Simulation summary

compound, symmetry, system, method, D(E) averaged from about 0.2 eV below to about 0.2 eV above E_F [states/eV per atom]
YRh2Ga2, P4/nmm, "(100) surface, 6.3 Å film", r2SCAN+SOC, 0.444
TiW₂Mn(110), F4̄3m, 4.3 Å slab, GGA-PBEsol, 1.031